First-principles data

crystal  case  functional  remark  result
initially clean asymmetric-dimer Ge(100)-p(2×2) with HF added to a coverage of 6.3 × 10¹⁴ cm⁻²  recoil ejection of HF from the surface, HF kicked as a whole along the outward surface normal, no covalent bonds to the surface, F outermost, 1.28 nm² cell, 0 K  r2SCAN+rVV10 on r2SCAN geometries  the same calculation in r2SCAN missed its lab check on differences between elements' cohesive energies  frozen-atom removal energy (to take neutral HF far away with every atom frozen) 1.23 eV
GaN(0001) with 0.75 ML F (three per four top-layer Ga atoms)  recoil ejection of F from the surface, PKA: outermost F with 1 F–Ga bond to the surface, direction: outward normal, cell: 1.05 nm², temperature: 0 K  r2SCAN+rVV10 on r2SCAN geometries  not checked against measurements  frozen-atom removal energy (to take neutral F far away with every atom frozen) 5.60 eV
clean W(110) + 1.2 O/nm²  recoil ejection of WO from the surface, kick along the outward normal to the group WO as a whole with ligands that it shared with its neighbours, which has 10 W-W and 2 O-W bonds to the surface and whose W lies 1.16 Å below the highest atom, 0.85 nm² cell at 0 K  r2SCAN+rVV10 on r2SCAN geometries  the same calculation in r2SCAN missed its lab check on differences between elements' cohesive energies  frozen-atom removal energy (to take neutral WO far away with every atom frozen) 13.17 eV
initially bare Mo(100), then modified (added S: 10.1 per nm²)  recoil ejection of S from the surface, kick along the outward normal to the S atom, which has 4 S-Mo bonds to the surface and is outermost, 0.79 nm² cell at 0 K  r²SCAN  this method missed its lab check on differences between elements' cohesive energies  frozen-atom removal energy (to take neutral S far away with every atom frozen) 5.40 eV